First-principles data

We ran r2SCAN with semicore states on a Zn atom (bonded to 4 O at 1.92 to 1.96 Å) in amorphous Ga-Zn oxide (Ga:Zn = 1:2) (defect-free, quenched sample 3) (remark: such values missed their lab check; a learned potential made the glass) and found that its ⁶⁷Zn quadrupolar coupling constant C_Q is 20.5 MHz.